Simulation summary

Formula, Space group, Theory, Remark, "E_mix (ref. NbV2 and MoV2, both Fd-3m) [meV atom⁻¹]"
Nb3MoV8, P-4m2, DFT (LDA), doubtful: it includes the strain energy of another functional's geometry, -13.11